crystal	system	functional	average in-plane Young's modulus of the sheet [N/m]
MgO	nanosheet	DFT-PBEsol	181.4